{"formula": "clean W(110)", "case": "surface W atom (bonded to 10 W, and to Si of the adsorbate; 0.1 Å above the adsorbate-free surface's top heavy atom) beside the adsorbed product of the step SiH3(NiPr2) → SiH3* + NiPr2*, coverage 0.88 per nm²", "xc": "r2SCAN+rVV10", "remark": "the product may have lower forms", "shortest W–W bond length [Å]": 2.70, "length of the longest tungsten–tungsten bond [Å]": 3.19, "W(surface)-Si(adsorbate) bond distance [Å]": 2.63}